Computed values

[HSE06 hybrid DFT] orthorhombic BeAg2I2Br2 [Fmm2, orthorhombic] (remark: doubtful: it includes the strain energy of another functional's geometry): enthalpy of mixing ΔH_mix from the I-42m end members BeAg2I4 and BeAg2Br4 = 0.233 meV per atom